Computed values

MgCdTeSe (space group R3m), Mg vacancy by r2SCAN+rVV10 with HSE06 band edges (remark: further charges may be stable) → transition level above valence band (-1/-2) 0.58 eV, transition level below conduction band (-1/-2) 1.25 eV
Zn2TeSe (space group P3m1) by r2SCAN+rVV10 → energy above hull 36 meV/atom, cohesive energy 2.79 eV/atom, density 5.54 g/cm³, formation energy with spin-orbit coupling -0.640 eV/atom
Ba6Mn5O16(0 1 0) (space group Cmce), top layer BaO (out of BaMnO), then MnO, 2 O, BaO, Mn (out of BaMnO) and BaO, from the bulk band edges by r2SCAN+U → ionization potential 3.93 eV
Ca2TaN3(1 1 0) (space group Cmc21), top layer N, then CaTaN, from the bulk band edges by hybrid DFT (HSE06) → ionization potential 4.50 eV
Ca3TeO6 (tricalcium tellurate) (space group P21/c), Li substitutional on Ca, 2a (0, 0, 0) by r2SCAN with HSE06 band edges (remark: further charges may be stable) → unpaired electrons (charge 0) 1, unpaired electrons (charge -1) 0.00
ordered Sn0.5Ge0.5Te(0 1 0) (space group Pm), top layer half a plane of SnTe, then GeTe, from the bulk band edges by r2SCAN+rVV10 → ionization potential 4.15 eV
VAl2.25Pt0.75 (space group I4/mmm), random solid solution by DFT (r2SCAN) → mean nearest neighbour distances (V–Al) 2.74 Å, mean nearest neighbour distances (V–Pt) 2.78 Å, mean nearest neighbour distances (Al–Al) 2.78 Å, mean nearest neighbour distances (Al–Pt) 2.70 Å, mean nearest neighbour distances (Pt–Pt) 2.87 Å
Y3CoSi3 (space group C2/m), (010) surface, ending in Y3CoSi3 over Y3CoSi3 by DFT (r2SCAN) → work function 3.65 eV
VSe (vanadium(II) selenide) (space group P63/mmc) by DFT (r2SCAN) → formation energy -1.06 eV per atom
Zn2Ge3O8(1 1 0) (space group P4332), top layer half a plane of Ge4O4, then 2 O by DFT (r2SCAN) → calculated gap at face 2.75 eV
ordered CuIn0.5Al0.5S2(1 0 1) (space group I-4), top layer S, then In, S and Al, from the bulk band edges by hybrid DFT (HSE06) → ionization potential 6.11 eV
CdZnSe2 (space group R3m), In on Cd's site by DD-RSH-CAM → transition level above valence band (+1/0) 2.24 eV, transition level below conduction band (+1/0) 0.02 eV
Ca3Ge0.762Sn0.238O (space group Pm-3m), random solid solution by DFT (r2SCAN) → mean nearest neighbour distances (Ca–Ge) 3.34 Å, mean nearest neighbour distances (Ca–Sn) 3.37 Å
Zr(O0.625S0.375)2 (space group P21/c), random solid solution by hybrid DFT (HSE06) (remark: The cell didn't keep the structure that is given, since its atoms moved up to 1.4 Å from their sites, so its values are those of a distorted form) → calculated band gap with spin-orbit coupling 2.54 eV
PaCl4 (protactinium(IV) chloride) (space group I41/amd), (1 1 2) surface plane, top layer Cl, then Cl and Pa by r2SCAN+rVV10 → moment within spheres of topmost atoms (Pa) 0.89 μB
β-trisilicon tetranitride, complex formed by a C substitutional on N and O in an interstitial position by DFT (r2SCAN) → binding energy (positive if they attract) (C_N(+1) + O_i(+1) → C_N–O_i(+2)) 2.59 eV, binding energy (positive if they attract) (C_N(+1) + O_i(0) → C_N–O_i(+1)) 2.10 eV, binding energy (positive if they attract) (C_N(0) + O_i(0) → C_N–O_i(0)) 1.83 eV, binding energy (positive if they attract) (C_N(-1) + O_i(0) → C_N–O_i(-1)) 2.49 eV
Cu2CdSiSe3S (space group Cm), vacant Se site, 2a site (0.64, 0, 0.22), most favorable growth conditions for the defect by r2SCAN with HSE06 band edges → formation energy with Fermi level in mid gap 2.00 eV
ZnTi(BO3)2 (space group P21/c), Ti antisite on the Zn site by r2SCAN with HSE06 band edges (remark: further charges may be stable) → emission width at 300 K (hole capture at charge +1) 0.68 eV
Ba6SrZr(BO3)6 (space group R-3), Be on B's site by r2SCAN with HSE06 band edges → emission width at 300 K (electron capture at charge 0) 0.73 eV
Cu2AlBS4(1 0 2) (space group I-4), top layer S, then Cu2AlBS2, from the bulk band edges by hybrid DFT (HSE06) → electron affinity 3.33 eV
Ta4Zn3(10-11) (space group P6/mmm), top layer half a plane of Zn, then Ta by DFT (r2SCAN) → surface energy 2.63 J/m²
Sr2Co(BO3)2(2 0 -1) (space group C2/m), top layer O, then B by r2SCAN+U → outer atoms move out from slab middle (O) 0.14 Å
RuAsTe (space group P21/c), Ru vacancy by hybrid DFT (HSE06) (remark: further charges may be stable) → transition level above valence band (0/-1) 0.75 eV, transition level below conduction band (0/-1) 0.89 eV, transition level above valence band (-1/-2) 1.04 eV, transition level below conduction band (-1/-2) 0.60 eV
ordered Ta2Se0.5S0.5 (space group P4mm) by r2SCAN+rVV10 → exfoliation energy 38.5 meV/Å², exfoliation energy 71 meV/atom, layer states at Fermi level 0.61 per eV per atom, layer step in vacuum level 0.14 eV, layer thickness between outermost nuclei 7.06 Å
Ba2TaN3(0 1 0) (space group C2/c), top layer 2 Ba, then 2 N, 2 Ba and 2 N by DFT (r2SCAN) → surface energy 0.53 J/m²
AgNiF5(1 0 0) (space group C2/c), top layer F, then F and AgNiF by r2SCAN+U → surface energy 0.38 J/m²
ordered Hf0.5Ti0.5N(10-14) (space group R-3m), top layer HfTiN2, then HfTiN2 by DFT (r2SCAN) → work function 2.35 eV
Zn2InGa2 (space group I4/mmm), (101) surface, ending in half a plane of In over Ga by DFT (r2SCAN) → tensile surface stress averaged over directions 0.6 N/m
AgInTeSe(1 1 0) (space group Cc), top layer Se, then In, Se and In, from the bulk band edges by r2SCAN+rVV10 → ionization potential 5.57 eV
Pb2(BO3)Br (space group P321), vacant O site, under the most favorable growth conditions for the defect by r2SCAN with HSE06 band edges (remark: further charges may be stable) → formation energy with Fermi level at valence band top (charge +2) -2.01 eV, formation energy with Fermi level at valence band top (charge +1) 0.38 eV, formation energy with Fermi level at valence band top (charge 0) 2.50 eV
m-zirconium(IV) oxide, Co in an interstitial position by r2SCAN with HSE06 band edges → emission width at 300 K (hole capture at charge +1) 0.68 eV
Bi4In2S9 (space group P-3c1), In on Bi's site, site 4d at 1/3 2/3 0.31, in the growth that favours it most by r2SCAN+rVV10 with HSE06 band edges (remark: further charges may be stable) → formation energy with Fermi level in mid gap -0.05 eV